Calculated properties

Calculations on NaMn3Te6 [P-3m1] with r2SCAN+rVV10 yield an energy of formation of -0.5 eV/atom. Calculations on monoclinic In3AsP2 [Cc] with G0W0 from r2SCAN (with r2SCAN's spin-orbit coupling added) yield a calculated least direct gap by G0W0 with spin-orbit coupling of 0.99 eV and a calculated excess of the least direct gap over the band gap by G0W0 with spin-orbit coupling of 0.00 eV. Calculations on an A15 trimolybdenum silicide(210) slab [Pm-3n] with r2SCAN yield a work function of 4.4 eV. Calculations on orthorhombic AuCa [Cmcm] with r2SCAN yield a density of 7.83 g/cm³, an energy above competing phases of -43 meV/atom, a cohesive energy of 3.60 eV/atom and a states at Fermi level of 0.63 per eV per atom. Calculations on NaGe3P3 [Pmc21] with r2SCAN yield an energy of formation of -0.2 eV/atom. Calculations on cubic antiperovskite Mg3AsN with AFQMC on the volume (against r2SCAN) yield a correction by AFQMC to the volume of 0.5 %. With r2SCAN, we obtain for tetragonal Al3FeSc4 [P4/mmm] a bulk modulus of 78 GPa. Calculations on orthorhombic Mn3Mo3B8 [Pmm2] with r2SCAN yield a shear modulus of 160 GPa and a Young's modulus of 390 GPa. With HSE06, we obtain for monoclinic Sn2Tl2S5 [C2/c] a calculated least direct gap of 2.19 eV. Measurements on Sn2Tl2S5 (C2/c) find a band gap of 1.17 eV. With r2SCAN+rVV10, we obtain for the (010) surface of Zn3Te2S [Cc] a surface energy of 0.5 J/m2. With r2SCAN, we obtain for PrCrO4 [I41/amd] (remark: 4f moments left out) a net moment of 0.0 μB/atom. With r2SCAN, we obtain for rhombohedral Sn3Li4O8 [R-3m] an energy of formation of -1.9 eV/atom.